DFT results

We ran r²SCAN+rVV10 on a cubic Ta (111)/rhombohedral Al2O3 (0001) junction (remark: this method failed a lab check: work of separation) and found that its ideal work of separation (W_sep) is 3.49 J/m².

We ran r²SCAN+rVV10 with HSE06 band edges on a ZrSSe/PdSe2 van der Waals heterostructure (remark: this method failed a lab check: barrier for holes) and found that its ΔEv (PdSe2 relative to ZrSSe) is 0.262 eV.